Computed values

Q: What does ωB97M-V/C-PCM//B3LYP-D4 give for the oxidation of the Ge–Ge bond in the germanium cluster model GeH(OH)₂–GeH₃ by HO₂⁻ in aqueous solution (reactants plus 3 explicit H2O, etchant conc. 1 M, multistep oxidative route) (remark: this method missed its lab check)?
A: The Gibbs free energy of association of the separated reactants into the reactant complex at 25 °C is 6.2 kJ mol⁻¹, the G_rel of the 1st TS (forming Ge–O bond, 25 °C, zero at separated reactants) is 20.2 kJ mol⁻¹, the ΔG_IM relative to the sum of the isolated reactants (adduct intermediate, T = 25 °C) is 2.6 kJ mol⁻¹ and the Gibbs free energy change from the separated reactants to the product complex at 25 °C is -374.9 kJ mol⁻¹.

Q: What does ωB97M-V/SMD//B3LYP-D4 give for the wet-etch step in which aqueous HF₂⁻ cleaves the Si-Si bond of the Si(OSiH₃)₃-SiH₃ cluster representing the silicon underlying the native oxide (1 M etchant, 3 more waters treated explicitly, associative channel) (remark: this method missed its lab check)?
A: The Gibbs free energy of association of the separated reactants into the reactant complex at 25 °C is 35.9 kJ mol⁻¹, the G_rel of the 1st TS (forming Si–F bond, 25 °C, zero at separated reactants) is 46.3 kJ mol⁻¹, the ΔG(INT1, adduct) at 25 °C relative to separated reactants is 35.5 kJ mol⁻¹, the G_rel of the second TS (Si–Si bond rupture, 25 °C, zero at the isolated reactants) is 75.9 kJ mol⁻¹, the Gibbs energy of the 2nd intermediate with respect to the infinitely separated reactants at 25 °C (bond ruptured, new group attached to the centre) is 50.3 kJ mol⁻¹ and the Gibbs free energy of TS3 (2 H transfers) relative to the separated reactants at 25 °C is 56.1 kJ mol⁻¹.

Task: estimate the DLPNO-CCSD(T)/CBS//B3LYP-D4 plus ωB97M-V/SMD solvation result for HF-mediated Ga–P bond scission in the GaP model cluster Ga(OH)₂(H₂O)-PH₂ in water (explicit solvation by 3 further H2O, 1 mol dm⁻³ etchant, mechanism in which the metal first coordinates the new ligand) (remark: this method missed its lab check; includes the metal's uptake of water; the metal may hold too few waters).
Answer: Gibbs free energy of association of the separated reactants into the reactant complex at 25 °C -2.6 kJ mol⁻¹, Gibbs energy of the first transition state relative to the separated reactants (Ga-F forms, Ga-O breaks and 3 H transfers, 25 °C) 33.2 kJ/mol, free-energy difference at 25 °C (first intermediate, with the bond intact and a non-water entering group attached to the metal, minus separated reactants) -26.5 kJ mol⁻¹, ΔG of TS2 vs. separated reactants (H transfer, 25 °C) 50.8 kJ mol⁻¹, Gibbs free energy of the second intermediate (bond intact, new non-water ligand on the metal) relative to the separated reactants at 25 °C -5.2 kJ mol⁻¹ and Gibbs free energy change from the separated reactants to the product complex at 25 °C -26.6 kJ mol⁻¹

Task: estimate the ωB97M-V/SMD//B3LYP-D4 result for the aqueous cleavage of the Si-Cl bond of Si(SiH3)3-Cl (a cluster model of silicon after a halogen's etch) by F⁻ (4 further explicit waters, etchant at 1 mol/L, associative path) (remark: this method missed its lab check).
Answer: Gibbs free energy of association of the separated reactants into the reactant complex at 25 °C 24.5 kJ mol⁻¹, ΔG_IM relative to the sum of the isolated reactants (adduct intermediate, T = 25 °C) -28.0 kJ mol⁻¹ and Gibbs free energy change from the separated reactants to the product complex at 25 °C -37.0 kJ mol⁻¹

Task: estimate the PBE0-D3(BJ)/SMD//B3LYP-D4 result for the aqueous cleavage of the Si-H bond of SiH-H on an edge of a ten-atom cage cut from silicon and capped with H, as on a (100) face (a cluster model of silicon) by F⁻ (1 M etchant, 3 more waters treated explicitly, associative channel) (remark: this method missed its lab check).
Answer: Gibbs free energy of association of the separated reactants into the reactant complex at 25 °C 31.7 kJ mol⁻¹, G_rel of the 1st TS (forming Si–F bond, 25 °C, zero at separated reactants) 62.3 kJ mol⁻¹, ΔG_IM relative to the sum of the isolated reactants (adduct intermediate, T = 25 °C) 51.6 kJ mol⁻¹, ΔG‡ of TS2 (Si–H scission with H transfer, 25 °C) measured from the separated reactants 113.4 kJ mol⁻¹ and Gibbs free energy change from the separated reactants to the product complex at 25 °C -1.3 kJ mol⁻¹

Q: What does r2SCAN-D4/SMD//B3LYP-D4 give for Si–O bond cleavage by aqueous NH₂O⁻ in the low-k organosilicate cluster model Si(CH₃)₃-OSiH₃ (1 M etchant, 3 more waters treated explicitly, associative channel) (remark: this method missed its lab check)?
A: The Gibbs free energy of association of the separated reactants into the reactant complex at 25 °C is 30.8 kJ mol⁻¹, the G_rel of the 1st TS (forming Si–O bond, 25 °C, zero at separated reactants) is 47.8 kJ mol⁻¹, the ΔG_IM relative to the sum of the isolated reactants (adduct intermediate, T = 25 °C) is 44.3 kJ mol⁻¹, the relative free energy of TS2 at 25 °C (Si-O cleavage, separated reactants taken as zero) is 59.9 kJ mol⁻¹ and the Gibbs free energy change from the separated reactants to the product complex at 25 °C is 8.6 kJ mol⁻¹.

Q: What does r2SCAN-D4/SMD//B3LYP-D4 give for neutral Si–N bond hydrolysis in Si(NH₂)₃–NHCH₃ (SiCN cluster model) in water (associative route in pure H₂O, 3 explicit waters in addition to the reactants) (remark: this method missed its lab check)?
A: The Gibbs free energy of association of the separated reactants into the reactant complex at 25 °C is 0.4 kJ mol⁻¹, the G_rel of the 1st TS (forming Si–O bond, 25 °C, zero at separated reactants) is 53.3 kJ mol⁻¹, the ΔG_IM relative to the sum of the isolated reactants (adduct intermediate, T = 25 °C) is -20.7 kJ mol⁻¹, the relative free energy of TS2 at 25 °C (Si-N cleavage, separated reactants taken as zero) is -12.7 kJ mol⁻¹ and the Gibbs free energy change from the separated reactants to the product complex at 25 °C is -75.5 kJ mol⁻¹.

Task: estimate the r2SCAN-D4/SMD//B3LYP-D4 result for the aqueous cleavage of the Al-N bond of [Al(OH)3-NH2]⁻ (a cluster model of AlN in an alkali) by water (3 extra explicit H2O, pure water, hydrolysis reaction) (remark: this method missed its lab check; includes the metal's uptake of water; the metal may hold too few waters).
Answer: Gibbs free energy of association of the separated reactants into the reactant complex at 25 °C -62.3 kJ mol⁻¹, Gibbs free energy of activation for Al–N bond cleavage at 25 °C relative to the separated reactants -52.9 kJ mol⁻¹ and Gibbs free energy change from the separated reactants to the product complex at 25 °C -75.4 kJ mol⁻¹

Q: What does r2SCAN-D4/SMD//B3LYP-D4 give for the cleavage of the Si–O bond by H₂O₂ (O–O bond retained) in water for the Si(OSiH₃)₂(OH)-OSiH₃ cluster model of SiO₂ (1 M etchant, 3 more waters treated explicitly, associative channel) (remark: this method missed its lab check)?
A: The Gibbs free energy of association of the separated reactants into the reactant complex at 25 °C is 18.6 kJ mol⁻¹, the ΔG(INT1, adduct) at 25 °C relative to separated reactants is 62.2 kJ mol⁻¹, the ΔG of TS2 vs. separated reactants (H transfer, 25 °C) is 71.3 kJ mol⁻¹, the relative Gibbs energy of the adduct INT2 (25 °C, separated reactants as zero) is 75.6 kJ mol⁻¹, the Gibbs free energy of TS3 (Si-O bond cleavage) relative to the separated reactants at 25 °C is 81.0 kJ mol⁻¹ and the Gibbs free energy change from the separated reactants to the product complex at 25 °C is 37.1 kJ mol⁻¹.

Task: estimate the LC-ωPBE-D3(BJ)/SMD//B3LYP-D4 result for the aqueous cleavage of the Ge-H bond of GeH(SiH3)F-H (a cluster model of SiGe) by F⁻ (3 further explicit waters, etchant at 1 mol/L, associative path) (remark: this method missed its lab check).
Answer: Gibbs free energy of association of the separated reactants into the reactant complex at 25 °C 37.6 kJ mol⁻¹, Gibbs activation energy ΔG‡ of TS1 measured from the separate reactants (2 H transfers with formation of the Ge-O bond, 25 °C) 63.5 kJ mol⁻¹, ΔG_IM relative to the sum of the isolated reactants (adduct intermediate, T = 25 °C) 37.7 kJ mol⁻¹, Gibbs energy of the second transition state relative to the separated reactants (Ge-F forms, Ge-H breaks and 2 H transfers, 25 °C) 147.6 kJ/mol and Gibbs free energy change from the separated reactants to the product complex at 25 °C 4.5 kJ mol⁻¹

Task: estimate the DLPNO-CCSD(T)/CBS//B3LYP-D4 plus ωB97M-V/SMD solvation result for the aqueous-phase Ge-H cleavage reaction between HF and the GeH(SiH₃)(OH)-H cluster representing SiGe (1 M etchant, 3 more waters treated explicitly, associative channel) (remark: this method missed its lab check).
Answer: Gibbs free energy of association of the separated reactants into the reactant complex at 25 °C 22.4 kJ mol⁻¹, Gibbs activation energy ΔG‡ of TS1 measured from the separate reactants (4 H transfers with formation of the Ge-F bond, 25 °C) 83.6 kJ mol⁻¹, ΔG_IM relative to the sum of the isolated reactants (adduct intermediate, T = 25 °C) 15.8 kJ mol⁻¹, relative Gibbs free energy of transition state 2 at 25 °C (Ge–H bond cleavage plus 4 H transfers, separated reactants = 0) 147.9 kJ mol⁻¹ and Gibbs free energy change from the separated reactants to the product complex at 25 °C -6.7 kJ mol⁻¹

Q: What does DLPNO-CCSD(T)/CBS//B3LYP-D4 plus ωB97M-V/SMD solvation give for aq. HO₂⁻ oxidation of SiH₂(OH)-SiH₂SiH₃ (Si-Si bond, Si cluster model) (reactants plus 3 explicit H2O, etchant conc. 1 M, multistep oxidative route) (remark: this method missed its lab check)?
A: The Gibbs free energy of association of the separated reactants into the reactant complex at 25 °C is -7.6 kJ mol⁻¹, the G_rel of the 1st TS (forming Si–O bond, 25 °C, zero at separated reactants) is 20.5 kJ mol⁻¹, the ΔG_IM relative to the sum of the isolated reactants (adduct intermediate, T = 25 °C) is -0.4 kJ mol⁻¹, the G_rel of TS2 (Si–O formation + Si–Si scission + O–O scission + H transfer, 25 °C, zero at isolated reactants) is 7.9 kJ mol⁻¹ and the Gibbs free energy change from the separated reactants to the product complex at 25 °C is -544.3 kJ mol⁻¹.